Relaxed structures from a DFT study of these cases:
- tetrakis(dimethylamido)hafnium adsorbed on a full inhibitor layer of (dimethylamino)trimethylsilane (bound by SiMe3(NMe2) + H* → SiC3H9* + C2H7N; 2.8 per nm²) on hydroxylated wurtzite ZnO(0001), with 5.6 bridging OH per nm²
- the reaction Hf(NMe2)4 → Hf(NMe2)3* + NMe2* (Hf(NMe2)4 = tetrakis(dimethylamido)hafnium) at a full inhibitor layer of (dimethylamino)trimethylsilane (bound by SiMe3(NMe2) + H* → SiC3H9* + C2H7N; 2.8 per nm²) on hydroxylated wurtzite ZnO(0001), with 5.6 bridging OH per nm²
- the reaction O-H* + Hf(NMe2)4 → O-Hf(NMe2)3* + HNMe2 (Hf(NMe2)4 = tetrakis(dimethylamido)hafnium) at a full inhibitor layer of (dimethylamino)trimethylsilane (bound by SiMe3(NMe2) + H* → SiC3H9* + C2H7N; 2.8 per nm²) on hydroxylated wurtzite ZnO(0001), with 5.6 bridging OH per nm²
- the reaction O-[C3H9Si]* + Hf(NMe2)4 → O-Hf(NMe2)3* + [C3H9Si]NMe2 (Hf(NMe2)4 = tetrakis(dimethylamido)hafnium) at a full inhibitor layer of (dimethylamino)trimethylsilane (bound by SiMe3(NMe2) + H* → SiC3H9* + C2H7N; 2.8 per nm²) on hydroxylated wurtzite ZnO(0001), with 5.6 bridging OH per nm²
- tetrakis(dimethylamido)hafnium adsorbed on a full inhibitor layer of (dimethylamino)trimethylsilane (bound by SiMe3(NMe2) + H* → SiC3H9* + C2H7N; 2.8 per nm²), less one molecule per cell, on hydroxylated wurtzite ZnO(0001), with 5.6 bridging OH per nm²
- the reaction O-H* + Hf(NMe2)4 → O-Hf(NMe2)3* + HNMe2 (Hf(NMe2)4 = tetrakis(dimethylamido)hafnium) at a full inhibitor layer of (dimethylamino)trimethylsilane (bound by SiMe3(NMe2) + H* → SiC3H9* + C2H7N; 2.8 per nm²), less one molecule per cell, on hydroxylated wurtzite ZnO(0001), with 5.6 bridging OH per nm²
- the reaction O-[C3H9Si]* + Hf(NMe2)4 → O-Hf(NMe2)3* + [C3H9Si]NMe2 (Hf(NMe2)4 = tetrakis(dimethylamido)hafnium) at a full inhibitor layer of (dimethylamino)trimethylsilane (bound by SiMe3(NMe2) + H* → SiC3H9* + C2H7N; 2.8 per nm²), less one molecule per cell, on hydroxylated wurtzite ZnO(0001), with 5.6 bridging OH per nm²
- the reaction Hf(NMe2)4 → Hf(NMe2)3* + NMe2* (Hf(NMe2)4 = tetrakis(dimethylamido)hafnium) at a full inhibitor layer of (dimethylamino)trimethylsilane (bound by SiMe3(NMe2) + H* → SiC3H9* + C2H7N; 2.8 per nm²), less one molecule per cell, on hydroxylated wurtzite ZnO(0001), with 5.6 bridging OH per nm²

They can include metastable forms and reference structures, such as a clean host or a free molecule. Learned potentials proposed many of the starting structures, and made any amorphous part.

A slab (C20H72HfN4O72Si4Zn64), relaxed in r2SCAN+rVV10 with the first 72 atoms held:
237
Lattice="12.9027 0 0 -6.4513 11.174 0 0 0 32.5" pbc="T T F"
H -0.041 1.796 6
H 6.411 1.796 6
H -1.653 4.59 6
H 4.798 4.59 6
H -3.266 7.383 6
H 3.185 7.383 6
H -4.879 10.177 6
H 1.572 10.177 6
O -0.044 1.796 6.964
O 3.194 1.811 6.997
O 6.407 1.796 6.964
O 9.645 1.811 6.997
O -1.657 4.589 6.964
O 1.581 4.605 6.997
O 4.794 4.589 6.964
O 8.033 4.605 6.997
O -3.27 7.383 6.964
O -0.032 7.398 6.997
O 3.182 7.383 6.964
O 6.42 7.398 6.997
O -4.883 10.176 6.964
O -1.644 10.192 6.997
O 1.569 10.176 6.964
O 4.807 10.192 6.997
Zn 4.696 0.817 7.592
Zn 11.148 0.817 7.592
Zn 1.662 0.919 7.625
Zn 8.113 0.919 7.625
Zn 3.084 3.61 7.592
Zn 9.535 3.61 7.592
Zn 0.049 3.712 7.625
Zn 6.5 3.712 7.625
Zn 1.471 6.404 7.592
Zn 7.922 6.404 7.592
Zn -1.564 6.506 7.625
Zn 4.887 6.506 7.625
Zn -0.142 9.197 7.592
Zn 6.309 9.197 7.592
Zn -3.177 9.299 7.625
Zn 3.275 9.299 7.625
O 1.54 0.836 9.559
O 7.991 0.836 9.559
O 4.808 0.884 9.586
O 11.26 0.884 9.586
O -0.073 3.629 9.559
O 6.379 3.629 9.559
O 3.196 3.677 9.586
O 9.647 3.677 9.586
O -1.686 6.423 9.559
O 4.766 6.423 9.559
O 1.583 6.471 9.586
O 8.034 6.471 9.586
O -3.298 9.216 9.559
O 3.153 9.216 9.559
O -0.03 9.264 9.586
O 6.421 9.264 9.586
Zn 3.163 1.796 10.166
Zn 9.615 1.796 10.166
Zn 1.551 4.59 10.166
Zn 8.002 4.59 10.166
Zn -0.062 7.383 10.166
Zn 6.389 7.383 10.166
Zn -1.675 10.177 10.166
Zn 4.776 10.177 10.166
Zn -0.034 1.787 10.272
Zn 6.417 1.787 10.272
Zn -1.647 4.58 10.272
Zn 4.804 4.58 10.272
Zn -3.26 7.374 10.272
Zn 3.191 7.374 10.272
Zn -4.873 10.168 10.272
Zn 1.578 10.168 10.272
O 3.128 1.759 12.118
O 9.6 1.784 12.11
O 7.951 4.55 12.126
O -0.096 7.35 12.129
O 6.394 7.369 12.106
O -1.694 10.118 12.148
O 4.715 10.124 12.129
O -0.019 1.817 12.225
O 6.405 1.817 12.214
O -1.624 4.632 12.231
O 1.491 4.597 12.162
O 4.821 4.566 12.217
O -3.223 7.403 12.229
O -4.848 10.193 12.226
O 3.158 7.372 12.258
O 1.569 10.167 12.25
Zn 4.764 0.831 12.685
Zn 11.233 0.844 12.662
Zn 3.133 3.643 12.659
Zn 9.624 3.674 12.662
Zn 8.035 6.436 12.672
Zn 6.392 9.25 12.67
Zn 4.82 6.44 12.812
Zn 1.48 6.457 12.838
Zn -0.08 9.184 12.787
Zn 1.566 0.867 12.947
Zn 8.014 0.884 12.851
Zn 3.16 9.227 12.948
Zn 6.408 3.643 12.962
Zn -0.071 3.653 12.969
Zn -1.636 6.479 13.013
Zn -3.276 9.238 12.976
O 4.756 0.794 14.61
O 11.201 0.797 14.581
O 3.109 3.617 14.583
O 9.616 3.668 14.586
O 8.028 6.402 14.592
O 6.357 9.239 14.593
O -0.049 9.099 14.737
O 8.043 0.95 14.811
O 1.429 6.504 14.821
O 4.909 6.456 14.766
O 1.577 0.889 14.925
O -0.09 3.639 14.992
O 6.419 3.64 14.995
O -1.634 6.502 14.987
O 3.141 9.195 15.031
O -3.289 9.254 14.989
Zn 9.717 1.86 15.228
Zn 6.522 7.422 15.231
Zn 3.241 1.809 15.31
Zn 1.608 4.614 15.303
Zn 8.092 4.611 15.335
Zn 3.183 7.2 15.316
Zn -1.575 10.168 15.349
Zn 4.837 10.188 15.325
Zn 1.419 10.218 15.365
Zn 4.681 4.486 15.455
Zn -1.815 4.572 15.537
Zn -0.218 1.681 15.564
Zn 6.247 1.692 15.56
Zn -3.411 7.291 15.593
Zn -5.04 10.116 15.551
Zn -0.076 7.435 15.868
O 3.252 5.425 16.519
O -0.074 11.045 16.588
O 6.255 11.009 16.648
O 9.466 5.385 16.679
O 10.897 2.417 16.831
O 4.487 2.494 16.788
O 7.725 8.11 16.771
H 8.816 0.275 16.913
H 0.505 5.166 17.367
H -2.075 8.615 17.412
H 3.367 5.362 17.468
H 5.042 6.651 17.461
H -0.051 10.919 17.541
H 9.427 5.307 17.636
H 6.317 5.431 17.608
H -2.291 10.367 17.637
H 3.695 10.497 17.611
H 6.224 10.966 17.607
C 9.435 0.132 17.803
H 0.076 3.515 17.815
H 1.792 3.986 17.756
O 0.02 7.738 17.791
H 1.718 1.879 17.874
C 0.79 4.32 18.007
H 2.065 6.631 17.997
H 2.473 0.314 18.106
H 8.116 3.064 18.106
C 5.899 6.339 18.06
H -3.571 9.264 18.113
C -2.481 9.374 18.088
Si 10.256 1.777 18.192
Si 7.184 7.675 18.251
Si 4.143 2.184 18.357
C 2.461 1.342 18.467
H 2.298 10.974 18.587
H 5.428 9.4 18.66
H 6.47 1.573 18.814
C 8.871 2.849 18.871
H -1.718 4.473 19.024
C 2.445 6.87 18.979
H 2.569 7.957 18.999
H 5.465 0.145 19.123
H -0.349 1.643 19.15
H 5.531 6.064 19.05
H -1.6 6.201 19.13
C 5.505 1.232 19.197
H 3.434 6.439 19.152
C 6.347 9.088 19.164
H 9.228 3.8 19.267
H 3.315 4.436 19.251
H 8.521 5.858 19.28
H -3.452 7.368 19.308
H 6.996 9.961 19.276
C 8.453 6.942 19.406
N -1.886 9.222 19.393
H 2.099 1.319 19.5
C 11.54 1.508 19.534
C 4.073 3.689 19.474
H 5.049 4.175 19.509
H 8.369 2.331 19.694
Si 0.504 4.957 19.735
C -1.33 5.278 19.655
Hf -0.049 8.273 19.708
H 11.481 0.499 19.947
N 1.498 6.43 20.014
H 3.336 9.269 20.011
H 6.069 8.766 20.172
H 5.489 1.469 20.263
H -2.791 10.925 20.295
H 11.399 2.206 20.362
H 8.127 7.107 20.438
H -3.749 9.447 20.374
C -2.719 9.835 20.41
H 3.868 3.317 20.482
N 1.299 9.689 20.48
H -1.844 5.245 20.61
H 3.028 10.892 20.618
C 2.721 9.839 20.705
H 0.509 2.763 20.872
H 7.37 0.515 21.064
C 0.86 3.762 21.125
H -2.722 7.092 21.216
H 3.045 5.753 21.306
C 2.192 6.442 21.317
H -0.429 10.577 21.337
H 1.919 3.692 21.366
H -2.318 9.628 21.4
C 0.656 10.663 21.357
H 2.564 7.443 21.527
N -0.765 7.723 21.661
H 3 9.533 21.729
H 0.331 4.075 22.029
H 1.514 6.158 22.115
C -2.053 7.209 22.062
H 0.98 10.534 22.4
H -1.975 6.231 22.574
H 0.963 8.389 22.687
H -2.551 7.88 22.784
C -0.034 7.998 22.883
H 0.077 7.097 23.513
H -0.563 8.737 23.509

A slab (C15H57HfN3O72Si3Zn64), relaxed in r2SCAN+rVV10 with the first 72 atoms held:
215
Lattice="12.9027 0 0 -6.4513 11.174 0 0 0 32.5" pbc="T T F"
H -0.041 1.796 6
H 6.411 1.796 6
H -1.653 4.59 6
H 4.798 4.59 6
H -3.266 7.383 6
H 3.185 7.383 6
H -4.879 10.177 6
H 1.572 10.177 6
O -0.044 1.796 6.964
O 3.194 1.811 6.997
O 6.407 1.796 6.964
O 9.645 1.811 6.997
O -1.657 4.589 6.964
O 1.581 4.605 6.997
O 4.794 4.589 6.964
O 8.033 4.605 6.997
O -3.27 7.383 6.964
O -0.032 7.398 6.997
O 3.182 7.383 6.964
O 6.42 7.398 6.997
O -4.883 10.176 6.964
O -1.644 10.192 6.997
O 1.569 10.176 6.964
O 4.807 10.192 6.997
Zn 4.696 0.817 7.592
Zn 11.148 0.817 7.592
Zn 1.662 0.919 7.625
Zn 8.113 0.919 7.625
Zn 3.084 3.61 7.592
Zn 9.535 3.61 7.592
Zn 0.049 3.712 7.625
Zn 6.5 3.712 7.625
Zn 1.471 6.404 7.592
Zn 7.922 6.404 7.592
Zn -1.564 6.506 7.625
Zn 4.887 6.506 7.625
Zn -0.142 9.197 7.592
Zn 6.309 9.197 7.592
Zn -3.177 9.299 7.625
Zn 3.275 9.299 7.625
O 1.54 0.836 9.559
O 7.991 0.836 9.559
O 4.808 0.884 9.586
O 11.26 0.884 9.586
O -0.073 3.629 9.559
O 6.379 3.629 9.559
O 3.196 3.677 9.586
O 9.647 3.677 9.586
O -1.686 6.423 9.559
O 4.766 6.423 9.559
O 1.583 6.471 9.586
O 8.034 6.471 9.586
O -3.298 9.216 9.559
O 3.153 9.216 9.559
O -0.03 9.264 9.586
O 6.421 9.264 9.586
Zn 3.163 1.796 10.166
Zn 9.615 1.796 10.166
Zn 1.551 4.59 10.166
Zn 8.002 4.59 10.166
Zn -0.062 7.383 10.166
Zn 6.389 7.383 10.166
Zn -1.675 10.177 10.166
Zn 4.776 10.177 10.166
Zn -0.034 1.787 10.272
Zn 6.417 1.787 10.272
Zn -1.647 4.58 10.272
Zn 4.804 4.58 10.272
Zn -3.26 7.374 10.272
Zn 3.191 7.374 10.272
Zn -4.873 10.168 10.272
Zn 1.578 10.168 10.272
O 9.603 1.747 12.115
O 3.12 1.791 12.124
O 7.957 4.527 12.131
O 1.483 4.568 12.132
O 6.359 7.333 12.124
O -0.116 7.373 12.119
O 4.734 10.108 12.134
O -1.737 10.173 12.136
O -0.03 1.831 12.225
O 6.439 1.795 12.236
O -1.64 4.622 12.235
O 4.833 4.577 12.229
O -3.262 7.421 12.226
O 3.216 7.371 12.239
O -4.875 10.211 12.235
O 1.61 10.156 12.223
Zn 11.244 0.824 12.672
Zn 4.755 0.881 12.701
Zn 9.616 3.63 12.668
Zn 3.144 3.673 12.686
Zn 8.006 6.416 12.671
Zn 1.526 6.453 12.677
Zn 6.391 9.212 12.688
Zn -0.082 9.255 12.669
Zn 8.041 0.836 12.909
Zn 1.558 0.896 12.944
Zn -1.676 6.476 12.94
Zn 6.4 3.635 12.983
Zn -0.069 3.661 12.979
Zn 4.809 6.418 12.952
Zn 3.176 9.212 12.976
Zn -3.294 9.259 12.961
O 11.267 0.746 14.592
O 4.724 0.939 14.641
O 9.629 3.563 14.593
O 3.098 3.727 14.605
O 8.021 6.341 14.591
O 1.469 6.495 14.603
O 6.411 9.146 14.621
O -0.127 9.293 14.59
O 8.105 0.817 14.883
O 1.574 0.956 14.932
O 4.857 6.402 14.949
O -1.682 6.529 14.937
O 6.414 3.605 15.025
O -0.094 3.683 15.011
O 3.184 9.182 15.021
O -3.299 9.301 14.984
Zn 9.76 1.76 15.28
Zn 8.105 4.543 15.325
Zn 1.572 4.683 15.321
Zn 6.529 7.344 15.319
Zn -0.033 7.492 15.327
Zn 4.884 10.128 15.322
Zn -1.625 10.291 15.292
Zn 3.209 1.932 15.354
Zn 6.365 1.668 15.477
Zn -1.83 4.56 15.499
Zn 3.071 7.246 15.495
Zn -5.027 10.168 15.489
Zn -0.216 1.693 15.609
Zn 4.613 4.492 15.64
Zn -3.445 7.296 15.572
Zn 1.406 10.063 15.583
O -0.173 11.131 16.632
O 9.5 5.272 16.655
O 2.911 5.571 16.671
O 6.325 10.904 16.654
O 11.018 2.299 16.842
O 7.888 7.921 16.817
O 4.279 2.811 16.883
O 1.028 8.266 16.874
H -0.125 5.524 17.133
H -2.134 9.129 17.341
H 8.695 0.275 17.424
H 9.482 5.094 17.598
H 2.722 5.579 17.614
H 3.742 10.508 17.594
H 6.352 10.799 17.608
H -0.259 11.081 17.59
H 2.438 0.571 17.812
H 6.609 5.242 17.825
H 5.31 6.444 17.853
C 9.578 0.113 18.056
H 1.49 2.004 18.182
H 0.402 4.194 18.178
C -0.194 5.124 18.152
H -2.299 10.651 18.236
Si 10.478 1.747 18.282
H 8.432 3.191 18.283
H -1.241 4.82 18.316
C 6.241 6.138 18.341
C -2.219 9.564 18.345
Si 3.878 2.555 18.445
Si 7.547 7.485 18.353
C 2.372 1.429 18.486
Hf 0.59 8.107 18.733
H 3.269 7.406 18.789
H -3.174 9.215 18.753
H 5.948 9.321 18.839
H -2.923 6.965 18.912
C 9.201 2.913 19.012
H 2.756 10.882 19.001
H 2.386 4.466 19.127
N 0.258 6.103 19.106
H 5.622 0.84 19.159
N -1.11 9.157 19.172
H 6.201 2.5 19.277
H 4.091 4.887 19.337
C 6.873 8.961 19.297
H -5.313 9.788 19.312
H -0.358 0.785 19.365
C 5.327 1.857 19.42
H 9.671 3.827 19.384
C 3.366 4.077 19.416
H 5.995 5.836 19.363
C -3.909 6.801 19.355
H 2.17 1.046 19.491
H 8.865 5.727 19.511
C 11.808 1.558 19.585
H 4.136 8.742 19.553
H -0.552 2.495 19.736
C 3.346 7.996 19.712
H 8.695 2.444 19.861
N 2.082 8.623 20.035
H 6.64 8.706 20.334
H -3.897 7.254 20.351
H 11.338 1.295 20.538
H 5.096 1.859 20.489
H 3.292 3.811 20.475
C 0.093 5.616 20.462
H 3.689 7.309 20.502
H 0.643 4.677 20.626
C -1.402 9.313 20.587
H -0.965 5.419 20.702
H -2.353 8.834 20.857
H -1.462 10.369 20.889
H 3.003 10.205 21.089
H 0.476 6.345 21.182
H -0.621 8.847 21.2
C 2.195 9.463 21.202
H 1.271 10.014 21.382
H 2.429 8.882 22.108

A slab (C17H64HfN4O72Si3Zn64), relaxed in r2SCAN+rVV10 with the first 72 atoms held:
225
Lattice="12.9027 0 0 -6.4513 11.174 0 0 0 30" pbc="T T F"
H -0.041 1.796 6
H 6.411 1.796 6
H -1.653 4.59 6
H 4.798 4.59 6
H -3.266 7.383 6
H 3.185 7.383 6
H -4.879 10.177 6
H 1.572 10.177 6
O -0.044 1.796 6.964
O 3.194 1.811 6.997
O 6.407 1.796 6.964
O 9.645 1.811 6.997
O -1.657 4.589 6.964
O 1.581 4.605 6.997
O 4.794 4.589 6.964
O 8.033 4.605 6.997
O -3.27 7.383 6.964
O -0.032 7.398 6.997
O 3.182 7.383 6.964
O 6.42 7.398 6.997
O -4.883 10.176 6.964
O -1.644 10.192 6.997
O 1.569 10.176 6.964
O 4.807 10.192 6.997
Zn 4.696 0.817 7.592
Zn 11.148 0.817 7.592
Zn 1.662 0.919 7.625
Zn 8.113 0.919 7.625
Zn 3.084 3.61 7.592
Zn 9.535 3.61 7.592
Zn 0.049 3.712 7.625
Zn 6.5 3.712 7.625
Zn 1.471 6.404 7.592
Zn 7.922 6.404 7.592
Zn -1.564 6.506 7.625
Zn 4.887 6.506 7.625
Zn -0.142 9.197 7.592
Zn 6.309 9.197 7.592
Zn -3.177 9.299 7.625
Zn 3.275 9.299 7.625
O 1.54 0.836 9.559
O 7.991 0.836 9.559
O 4.808 0.884 9.586
O 11.26 0.884 9.586
O -0.073 3.629 9.559
O 6.379 3.629 9.559
O 3.196 3.677 9.586
O 9.647 3.677 9.586
O -1.686 6.423 9.559
O 4.766 6.423 9.559
O 1.583 6.471 9.586
O 8.034 6.471 9.586
O -3.298 9.216 9.559
O 3.153 9.216 9.559
O -0.03 9.264 9.586
O 6.421 9.264 9.586
Zn 3.163 1.796 10.166
Zn 9.615 1.796 10.166
Zn 1.551 4.59 10.166
Zn 8.002 4.59 10.166
Zn -0.062 7.383 10.166
Zn 6.389 7.383 10.166
Zn -1.675 10.177 10.166
Zn 4.776 10.177 10.166
Zn -0.034 1.787 10.272
Zn 6.417 1.787 10.272
Zn -1.647 4.58 10.272
Zn 4.804 4.58 10.272
Zn -3.26 7.374 10.272
Zn 3.191 7.374 10.272
Zn -4.873 10.168 10.272
Zn 1.578 10.168 10.272
O 3.168 1.772 12.106
O 9.609 1.79 12.125
O 1.527 4.547 12.128
O 6.389 7.347 12.124
O -0.085 7.354 12.141
O -0.07 1.819 12.206
O 6.401 1.81 12.234
O 4.838 4.587 12.219
O 7.964 4.563 12.158
O -3.257 7.395 12.229
O 3.162 7.413 12.217
O -4.879 10.124 12.207
O 1.604 10.137 12.201
O -1.692 10.198 12.154
O 4.761 10.183 12.175
O -1.637 4.607 12.274
Zn 1.557 0.851 12.72
Zn 3.174 3.645 12.694
Zn 1.546 6.415 12.747
Zn -0.063 9.241 12.71
Zn 6.366 9.2 12.75
Zn 8.028 0.835 12.806
Zn 4.762 0.884 12.824
Zn 11.21 0.883 12.83
Zn 9.587 3.641 12.756
Zn 8.005 6.434 12.785
Zn 4.778 6.467 12.826
Zn -0.014 3.639 12.936
Zn -1.664 6.491 12.916
Zn -3.25 9.251 12.913
Zn 6.41 3.644 12.975
Zn 3.195 9.25 12.973
O 1.56 0.813 14.633
O 3.216 3.601 14.612
O -0.1 9.207 14.645
O 8.045 0.752 14.723
O 9.597 3.663 14.718
O 1.499 6.3 14.677
O 8.033 6.434 14.726
O 6.383 9.125 14.71
O 4.709 0.959 14.802
O 11.212 0.981 14.783
O 4.724 6.502 14.764
O -3.244 9.31 14.897
O -0.038 3.63 14.969
O 6.374 3.61 15.019
O -1.677 6.506 14.971
O 3.24 9.27 14.972
Zn -1.701 4.584 15.141
Zn 0.058 7.409 15.332
Zn -5 10.186 15.294
Zn 3.054 1.824 15.357
Zn 9.569 1.794 15.438
Zn 4.69 4.631 15.378
Zn 6.389 7.303 15.408
Zn -1.572 10.261 15.362
Zn 4.888 10.267 15.368
Zn 6.479 1.637 15.485
Zn 1.699 4.486 15.498
Zn 8.022 4.622 15.52
Zn 3.024 7.293 15.526
Zn 0.069 1.705 15.603
Zn -3.395 7.39 15.602
Zn 1.468 10.075 15.557
O 3.215 5.375 16.642
O -0.078 11.042 16.65
O 6.343 11.072 16.603
O 1.447 8.135 16.758
O 1.798 2.428 16.873
H -4.051 9.864 17.134
O 8.779 2.11 17.161
O 8.812 4.884 17.288
O 6.528 6.738 17.268
H -0.471 5.941 17.429
H 7.352 8.883 17.389
H 8.98 3.945 17.503
N -3.745 7.798 17.545
H -1.938 8.923 17.481
H 3.187 5.199 17.586
H 5.687 6.376 17.569
H 6.374 11.017 17.563
H -0.113 11.078 17.611
H 6.709 3.51 17.742
C -4.514 9.022 17.693
H 4.28 10.863 17.695
H 4.606 1.61 17.758
H 1.047 5.151 17.826
H 3.692 0.108 17.898
H 5.074 4.189 17.919
H -1.772 7.248 18.029
H 2.647 10.272 18.031
C -2.427 8.115 18.066
C 0.351 5.926 18.155
C 3.844 1.094 18.347
Si 1.253 7.58 18.298
Si 2.226 2.047 18.417
H -1.421 2.712 18.415
C 3.445 10.926 18.398
C 5.971 3.839 18.479
Si 9.301 1.523 18.588
H 3.655 6.834 18.636
H -4.525 9.345 18.74
Hf 8.042 6.167 18.887
H -0.457 9.348 18.902
H 5.641 2.953 19.035
H 5.658 8.196 18.959
H -0.075 5.58 19.098
H -2.473 8.481 19.102
H -5.338 11.075 19.068
H -0.03 1.253 19.185
C 10.696 2.626 19.176
H 3.067 4.317 19.218
C 2.863 7.318 19.209
H 4.26 0.931 19.346
C 1.008 0.954 19.328
H 3.798 10.513 19.348
H 10.3 3.633 19.352
N 6.514 4.83 19.365
C 0.368 8.828 19.384
H 3.258 8.28 19.538
H 7.079 0.937 19.575
C 2.419 3.513 19.564
H 1.093 9.581 19.705
H 1.447 3.941 19.818
C 7.952 1.522 19.882
H -1.745 6.622 19.919
C 6.101 8.431 19.927
H 6.264 9.523 19.966
H 11.159 2.285 20.106
H 7.62 2.541 20.088
H 2.689 6.718 20.108
N 7.324 7.692 20.143
H 4.661 5.358 20.274
H -0.023 8.355 20.289
H 1.21 1.02 20.402
N 9.396 5.552 20.368
H 2.865 3.149 20.495
C 5.664 4.988 20.53
C -2.165 5.982 20.687
H 5.352 8.209 20.706
H 8.321 1.093 20.819
H -1.487 5.12 20.817
H 5.522 4.026 21.052
H 6.103 5.697 21.231
H 7.944 4.345 21.314
H -4.753 9.227 21.349
C 7.918 8.147 21.381
C 8.941 4.739 21.486
H -2.129 6.541 21.639
H -4.066 7.606 21.597
H 9.618 3.887 21.658
H 7.233 8.011 22.236
H 8.925 5.322 22.423
